Calculated properties

1. the reaction Al(iPr-amd)Cl2* → AlCl2* + iPr-amd* on Al/Cu-terminated η2-CuAl(001) (axes b < c < a), iPr-amd: N,N'-diisopropylacetamidinate: r2SCAN+rVV10//rev-vdW-DF2 (remark: this method puts whole depositions too far uphill) ΔE_rxn (species adsorbed separately) -0.04 eV
2. SiH3Cl(ad) → SiH2Cl(ad) + H(ad) on Ni/Si-terminated NiSi(111) precovered with CH2CHCH2 at 1.7 × 10¹⁴ cm⁻², A = 1.16 nm²: RPBE//rev-vdW-DF2 (remark: not checked against measurements) ΔE_rxn (species adsorbed separately) -1.22 eV
3. hydroxylated rutile SnO2(110) with 4.7 terminal OH and 4.7 μ-OH per nm², reaction O-H* + InMe2(dmp) → O-InMe(dmp)* + CH4 (first ligand exchange; dmp = 3-dimethylaminopropyl), surface supercell of 1.29 nm²: rev-vdW-DF2//r2SCAN+rVV10 (remark: not checked against measurements; other bonds change too; sensitive to the slab's thickness) ΔE_rxn from the separated reactants to the separated products -1.67 eV, reaction energy excluding product desorption (separated reactants to adsorbed products) -1.87 eV, energy of desorption of the gaseous product 0.20 eV
4. clean rutile GeO2(110) surface, etch step *OH + *OH → *O + H2O(g) (H2O forming from OH and a neighbouring OH; once the site has reacted with 2 HF), in-plane cell area of 1.07 nm²: r2SCAN+rVV10 (remark: not checked against measurements; sensitive to the slab's thickness; the initial surface may have a lower form) net energy change of the reaction ending in isolated products 3.45 eV, reaction energy to the pre-desorption adsorbed state 1.40 eV
5. surface step Si3H8* → SiH3SiHSiH3* + H* on the Ni termination of δ-Ni2Si(100) (cell axes b < a < c) covered beforehand with 5.7 CO per nm², A = 1.05 nm²: r2SCAN+rVV10//rev-vdW-DF2 (remark: not checked against measurements; the layer rearranges into a higher form than its reference, and a lower one may exist; it may split as it lands; an adsorbate has partly split) ΔE_rxn (species adsorbed separately) -0.71 eV
6. reaction Ti(CH3)Cp2* → Ti(CH3)(Cp)* + (Cp)* on Si/Ti-terminated Ti5Si3(0001): RPBE//rev-vdW-DF2 (remark: this method puts whole depositions too far uphill; the program warned about an electronic state; an adsorbate's ring lies on the surface, and has nearly left its metal) ΔE_rxn (species adsorbed separately) -0.43 eV
7. CH3C(CH)(O)O* + O* -> CH3C(C)(O)O* + OH* on Ir (100): optB88-vdW//rev-vdW-DF2 (remark: not checked against measurements) ΔE_rxn (species adsorbed separately) 0.11 eV
8. fluorinated (-111) facet of m-ZrO2 carrying 18.0 F per square nanometre, ligand transfer F* + HBr → Br* + HF, which hands Br to a top Zr atom (originally bonded to 5 F and 3 O), cell area 1.33 nm²: ωB97M-V//r2SCAN+rVV10 (remark: not checked against measurements; the ligand ends on another atom; the starting site has a lower form; the surface is metastable, as it has a lower form) energy of the separated products relative to the most strongly bound state found 0.75 eV